r2SCAN+rVV10 gives the (3-1-21) surface of CsTaBr6 (R-3) a surface energy of 0.22 J m-2.
G0W0@r2SCAN predicts that 6H-SiC (P63mc) has a lowest direct QP gap from one-shot GW starting from r2SCAN of 4.46 eV. In the lab, SiC (3C, F-43m) shows a smallest direct gap of 6.0 eV (298 K).
HSE predicts that CdGaAsS (I212121) has a calculated bandgap of 1.47 eV.
r2SCAN+rVV10 predicts that La3Tl (Pm-3m, cubic) has a ΔHf of -0.33 eV per atom.
r2SCAN+rVV10 predicts that MgMo2N4H2 (P-3m1) has an atomic volume of 8.7 Å³/atom.
r²SCAN predicts that Mg4GeS5 (R-3m, rhombohedral) has a ΔHf of -1.34 eV per atom.
r²SCAN predicts that WGe2 (I4/mmm, tetragonal) has a current spin polarization P (majority minus minority) of 0.00 %, a lowest Drude plasma frequency in any crystal direction of 2.64 eV, a largest principal value of the plasma frequency tensor of 3.39 eV, a ρ × λ of 35.9 10⁻¹⁶ Ω m², a product of bulk resistivity and mean free path along the most favourable axis of 28.5 10⁻¹⁶ Ω m² and a resistivity times electron mean free path along the axis where the product is largest of 41.3 10⁻¹⁶ Ω m².
r²SCAN gives AuScS2(01-12) surface (R-3m, rhombohedral) a surface energy of 0.44 J m-2.
r²SCAN predicts that BiGe3O8 (Immm, orthorhombic) has a magnetic moment of 0.00 μ_B/atom.
isotropic Eliashberg theory in r2SCAN gives Ti2Nb2C3Cl2 (R-3m, rhombohedral) an isotropic Eliashberg Tc of 9.6 K.
r²SCAN gives vacancy-ordered double perovskite Cs2SnI6(211) surface a surface energy of 0.11 J m-2.
Boltzmann transport with scattering in proportion to the density of states (r2SCAN's bands fitted to HSE06's, with spin-orbit coupling) gives rock-salt LaN (temperature: 600, bands: hse06, doping: 19) a thermopower at n = 10¹⁹ cm⁻³ and T = 600 K with a scattering rate proportional to the density of states of -291 μV K⁻¹ and a Seebeck coefficient at 600 K and a hole concentration of 10¹⁹ cm⁻³ (scattering rate proportional to the DOS) of 378 μV K⁻¹.
r2SCAN+U predicts that Ni4VO4(PO4)F2 (P2_1/c, monoclinic) has a volumetric mass density of 4.51 g/cm³ and an energy relative to competing phases of 33 meV per atom.
r2SCAN+U predicts that Na2LiMnF5(411) surface (Ima2, orthorhombic) has a surface energy of 0.53 J m-2.
r2SCANh gives MgSnAsP (I2_12_12_1, orthorhombic) a ΔHf of -0.42 eV per atom.
DD-RSH-CAM with spin-orbit coupling predicts that HgBe4I10 (C2/m, monoclinic) has a calculated bandgap of 4.02 eV.
r²SCAN predicts that Rh6Sn5Bi (P-6) has a ΔHf of -0.40 eV per atom.
r2SCAN+rVV10 predicts that Cs2SnBr2F2 (Pnma, orthorhombic) has a magnetic moment of 0.00 μ_B/atom.
r2SCAN+rVV10 predicts that chalcopyrite CdSnSb2 has a ΔHf of -0.05 eV per atom.
HSE gives Fe2TeO6 (P42/mnm) (wavelength: 193) a refractive index n at 193 nm from the HSE06 band structure of 1.96 and a Δn at 193 nm (HSE06 bands) of 0.166.
r²SCAN predicts that ThNb3O6(10-10) surface (P6_322, hexagonal) has a surface energy of 1.41 J m-2.
r2SCAN+rVV10 gives AgInTeSe (Cc) a bulk elastic modulus of 49 GPa.
r²SCAN gives MgPd3O7 (P-1, triclinic) a volumetric mass density of 6.46 g/cm³, an energy relative to competing phases of 83 meV per atom and an atomisation energy per atom of 3.96 eV per atom.
r²SCAN predicts that KZnN(11-20) surface (P6_3/mmc, hexagonal) has a surface energy of 0.32 J m-2.
r²SCAN gives PdGe2O6 (P4_2/mnm, tetragonal) a bulk elastic modulus of 246 GPa.
phonons at Γ and the response to a field (r2SCAN) predicts that Ag2AuSn5P6 (Cm) has a relative permittivity εr (static, AMSET input) of 21.3 and an effective polar optical phonon energy of 14 meV.
r²SCAN gives Dy6TeO12 (P2_1/c, monoclinic) (remark: 4f moments left out) a magnetic moment of 0.00 μ_B/atom.
r²SCAN predicts that Sr2CaTi3Pd6Sb6 (P-3m1) has a shear elastic modulus of 23 GPa and a modulus of elasticity of 63 GPa.
perturbation theory (r2SCAN) gives AuAsTe (C2/c) (temperature: 600, bands: hse06, carriers: holes, doping: 19) an optical dielectric constant (AMSET input) of 30.2.
r²SCAN predicts that CuZnGePN4 (I-4, tetragonal) (temperature: 300, grain: 20) has a phonon thermal conductivity along the c axis at room temperature from r2SCAN Boltzmann transport calculations of 16.58 W m⁻¹ K⁻¹.
TASK predicts that LuHfNb3W3O20 (Cmm2) has a calculated smallest vertical gap minus fundamental gap at the TASK level of 0.00 eV.
r2SCAN+rVV10 predicts that WSeS (R3m, rhombohedral) has a bulk elastic modulus of 56 GPa.